Computed values

We ran LDA on ZnPbTe₂ [#166] (remark: without LO-TO splitting) and found that its highest-frequency Γ mode without LO–TO splitting is 130 cm⁻¹. We ran PBEsol on AgLiSe [#216] and found that its ν (Hill average) is 0.342, its longitudinal acoustic velocity (polycrystalline average) is 3.781 km s⁻¹, its vt (polycrystal) is 1.855 km s⁻¹ and its Debye temperature from elastic wave velocities is 231.1 K. When a sheet of WTe2 (-1.6% uniaxial strain in its plane, at right angles to a shortest lattice vector) is calculated with PBEsol, the avg. NN distance rNN is 2.698 Å, the thickness between the outermost atoms is 3.641 Å, the d_min(W–first shell) is 2.698 Å, the distance from tungsten to the furthest atom in its first coordination sphere is 2.708 Å and the in-plane lateral strain is 0.257 %. We ran PET-MAD-S 1.6 (machine-learned potential) on In₄B₃P₇ [#160] and found that its minimum optical phonon frequency ω_min at the Γ point (imaginary modes negative) is 31.99 cm⁻¹. When AlGa₂In₂As₅ [#44] (Imm2-type order, 40% pairs of dissimilar atoms) is calculated with MACE-MPA-0 (machine-learned potential), the volume per atom is 26.0 Å³ per atom. When Hg₂SeTe [#160] is calculated with SevenNet-l3i5 (machine-learned potential), the formation energy is -0.18 eV/atom. When Ga2Al2As3Sb [Pm] is calculated with PBEsol, the calculated band gap is 0.54 eV. We ran SevenNet-l3i5 (machine-learned potential) on Al₂Mo₃Ti₃C₄ [#164] and found that its formation energy is -0.50 eV/atom. When Ti₃SrBa₂O₉ [#65] (uniaxial ε_[100] = +2.4%, ε⊥ = 0) is calculated with SevenNet-l3i5 (machine-learned potential), the total energy per atom referenced to zero strain is 6.629 meV/atom and the applied uniaxial stress (σ > 0 for tension) is 6.739 GPa. When Ge2Ga2Te5 [P-3m1] (+2.4% biaxial strain in the (0001) plane) is calculated with LDA, the mean in-plane normal stress in the tension-positive convention is 1.722 GPa. We ran PBEsol on Ga₃SbSe₃Te₃ [#8] and found that its density is 5.708 g/cm³, its avg. NN distance rNN is 2.563 Å, its unit-cell parameter a is 19.69 Å, its unit cell dimension b is 4.050 Å, its c is 6.968 Å and its conventional-cell β is 95.66 deg. When Ni₂GeSi [#25] is calculated with PET-OMat-S (machine-learned potential), the minimum optical phonon frequency ω_min at the Γ point (imaginary modes negative) is 76.47 cm⁻¹.